We ran r2SCAN+U on La4MnSi3O13 [P6_3, hexagonal] and found that its average phonon frequency of the La atoms is 137 cm⁻¹, its average phonon frequency of the Mn atoms is 165 cm⁻¹, its average phonon frequency of the Si atoms is 591 cm⁻¹ and its average phonon frequency of the O atoms is 445 cm⁻¹.
We ran r2SCAN+rVV10 on ZnMnCr4Te8 [F-43m] and found that its mean vibrational frequency is 146 cm⁻¹, its Debye temperature from the mean lattice vibrational frequency is 280 K, its maximum phonon gap is 21 cm⁻¹, its energy of zero-point lattice vibrations is 27.1 meV/atom and its gravimetric heat capacity at constant volume (298 K) is 0.247 kJ/(kg K).